Computed values

## NbAu (space group No. 123), (110) slab, 6.0 Å slab
DFT-r2SCAN results
density of states within about 0.2 eV of the Fermi level: 0.956 states/eV per atom